Computed values

| formula | system | functional | remark | transition-state energy referenced to the reactants at infinite separation [eV] | activation barrier from the adsorbed state [eV] |
|---|---|---|---|---|---|
| clean TiN(100) | reaction Mo(MeCp)(CO)2(NO) → Mo(MeCp)(CO)2(NO)* (between the inhibitors; Mo(MeCp)(CO)2(NO) = dicarbonyl(methylcyclopentadienyl)(nitrosyl)molybdenum) at a full inhibitor layer of acetylacetone (enol) (bound by Hacac → C5H7O2* + ½ H2; 3.4 per nm²), less one molecule per cell,, supercell area of 1.78 nm² | optB88-vdW//r2SCAN+rVV10 | not checked against measurements; the top may be a constrained point on the way into the layer | 0.00 | 0.71 |
| Cu₂O(100) surface bearing 5.6 bridging OH groups per nm², representing the native oxide of copper | reaction [C2H5O]* + Hf(NMe2)4 → NMe2* + [C2H5O]Hf(NMe2)3 (Hf(NMe2)4 = tetrakis(dimethylamido)hafnium) at a full inhibitor layer of ethanol (bound by EtOH + OH* → C2H5O* + H2O; 5.6 per nm²), less one molecule per cell,, supercell area of 1.43 nm² | HSE06-D3(BJ)//r2SCAN+rVV10 | not checked against measurements; from a constrained structure, not a true saddle | 2.16 | 2.89 |